First-principles data

B3LYP-D4/C-PCM with 12 explicit outer waters gives aqueous [Ce(C4H5NO4)(H2O)6]⁺ (tricapped trigonal prismatic, doublet, ligand bound by 1 amine N and 2 carboxyl O; ligand, in any protonation state: iminodiacetate) a d_av(Ce–O_carboxyl) of 2.497 Å, an avg. d(Ce–N_amine) of 2.798 Å, an average Ce–O_w bond distance of 2.642 Å, a number of solute–outer water hydrogen bonds with the solute as donor of 12 and a n_HB accepted from outer-shell waters of 9.